1. WReSe4 in P-6m2, at 3 GPa: PBE+D3(BJ) magnetization M 0.00 μB per atom
2. CuCo6Ni in Pm: PBEsol spin polarization ratio near the Fermi energy -72.70 %, maximum local spin moment 1.617 μB